First-principles data

Formula	Space group	Case	Theory	Remark	Result	lab value
MgHg2Zn2Te5	C2, monoclinic	-	PET-OMat-S (machine-learned potential)	-	energy relative to the ordered I-4m2 structure 0.063 meV per atom	-
CoNi	P-3m1, trigonal	-	SCAN	-	magnetic moment per atom 1.24 μB/atom	Co0.5Ni0.5 (alloy, fcc, Fm-3m): saturation moment per atom = 1.173 μB (298 K)
ZrGa2F8	C2/m	on the lattice of TiGa2F8	G0W0+BSE	-	binding energy of the lowest Q = 0 exciton 1.611 eV; photon energy of the first optically allowed exciton resonance 5.664 eV; 589 nm refractive index with excitonic contributions included 1.571	-
TiPt5P	P4/mmm, tetragonal	-	OFR2	-	formation enthalpy -0.69 eV atom⁻¹	-
FeCo4Ni8	C2/m, monoclinic	at 8 GPa	DFT (PBEsol)	-	magnetic moment per atom 1.08 μB/atom	-
VMoSi	Pnma, orthorhombic	on the lattice of HfMoSi	r2SCAN meta-GGA	-	electronic DOS in a window of about ±0.4 eV centered on the Fermi energy 0.871 states/eV per atom	-
ThTlLiSe3	Cmcm, orthorhombic	-	MACE-MPA-0 (machine-learned potential)	-	B_0 26 GPa	-
Cr5Ir	P4/mmm, tetragonal	-1% biaxial strain in the (100) plane	DFT (PBEsol)	-	average in-plane stress (tensile positive) -5.562 GPa	-
Cu2ZnSnS4	Pmn21	+2.4% biaxial strain in the (010) plane	DFT (PBEsol)	-	calculated lowest direct bandgap 0.239 eV	-
CsBrF2	R-3m	-	DFT (PBEsol)	-	electron effective mass m* 1.17 mₑ	-
AlAsO4	C2221	-2% biaxial strain in the (001) plane	DFT (PBEsol)	-	directionally averaged hole effective mass (harmonic mean) 2.643 mₑ; strain energy per atom 2.079 meV per atom; average in-plane stress (tensile positive) -0.776 GPa	-
Ir7RhNi2	P3m1, trigonal	-	DFT (PBEsol)	-	mean atomic volume 13.4 Å³ per atom	-
InSnBi	P-43m, cubic	-	PET-OMat-S (machine-learned potential)	without LO-TO splitting	maximum zone-center phonon frequency (no LO-TO splitting) 102 1/cm	-
Sr2NbN3	C2/c, monoclinic	-	PET-MAD-S 1.6 (machine-learned potential)	-	mean atomic volume 17.6 Å³ per atom	-
VNbWRu3	P4mm, tetragonal	on the lattice of TaNbWRu3	WC	-	electronic DOS in a window of about ±0.2 eV centered on the Fermi energy 0.916 states/eV per atom	-
HfSnPtS6	P-31m, trigonal	-	revPBE0	-	calculated bandgap energy 2.98 eV	-